Calculated properties

- HF + Si(OH)3(OSc(OH)2(H2O)) → Si(OH)4 + ScF(OH)2(H2O) (in water), 1 mol dm⁻³ in pure water, undissociated forms, no explicit solvent: LC-ωPBE-D3(BJ)/SMD//B3LYP-D4 (remark: checked against only a few measurements; the continuum hydrates HF too weakly) Gibbs free energy change for the reaction at 25 °C -49.5 kJ/mol
- amorphous In-Ga oxide (In:Ga = 1:1), O atom (neighbours Ga at 1.84 Å (which has 3 O), Ga at 1.87 Å (5 O), In at 2.18 Å (5 O); 3.15 Å from the defect) at an O vacancy holding one H (charge 0; as H on metal; the missing O was bonded to 1 In and 2 Ga; nearest metals Ga at 1.8 Å, In at 2.1 Å, Ga at 2.8 Å, In at 3.5 Å and Ga at 3.7 Å): HSE06 on r2SCAN geometries (remark: a learned potential made the glass; it may ionize in a larger cell; this form is never the stable one in HSE06) s-like net spin within the atom's PAW radius 0.007 electrons, p contribution to the atom's net spin in its projector augmented-wave (PAW) sphere 0.050 electrons
- W(110) bearing 0.9 terrace F per nm², etch step *WO + *F → WOF(g) (the W is an adatom, and takes F from the terrace), simulation cell with a 1.13 nm² cross-section parallel to the surface: r2SCAN+rVV10 (remark: not checked against measurements) ΔE_rxn with the product adsorbed in its lowest-energy form found -1.03 eV
- dehydroxylated α-quartz SiO2(0001) with siloxane bridges, etch step (*O)3SiF + HF(g) + NH3(g) → (*O)2SiF2 + *OH + NH3(g) (HF breaking the Si-O back bond, with NH3 as the proton's relay; once the site has reacted with 1 HF), computational cell spanning 1.44 nm² in the surface plane: transition-state theory on HSE06-D3(BJ)//r2SCAN+rVV10 with a ωB97M-V cluster correction (remark: r2SCAN+rVV10 missed its lab check on barriers; the products lie above the transition state) log base 10 of the per-second reaction rate constant of the adsorbed species at 25 °C 6.7, log base 10 of the per-second reaction rate constant of the adsorbed species at 250 °C 8.5, log base 10 of the per-second reaction rate constant of the adsorbed species at 600 °C 9.5